Calculated properties

Calculations on the loss of one Cl atom from adsorbed Hf(NH)Cl2 to the Hf/N-terminated HfN(100) surface, leaving Hf(NH)Cl* and Cl* with RPBE//rev-vdW-DF2 yield an activation energy from the adsorbed reactant of 0.50 eV. With RPBE//rev-vdW-DF2, we obtain for the loss of one Cl atom from adsorbed MoCl4 to the Mo(321) surface, leaving MoCl3* and Cl*, at a CH3 precoverage of 7.2 per nm² (slab area 1.11 × 10⁻¹⁴ cm² per cell) (remark: the layer rearranges into a higher form than its reference, and a lower one may exist; an adsorbed state may be short-lived; the saddle has no imaginary mode on a rigid slab; the search may have missed a lower arrangement of the layer) an activation energy from the adsorbed reactant of 0.38 eV.